DFT results

compound  space group  method  remark  ΔE_mix vs. P63mc BP and P63mc BAs [meV per atom]
B2AsP  Pmc21  r2SCAN+D3(BJ)  doubtful: it includes the strain energy of another functional's geometry  7.697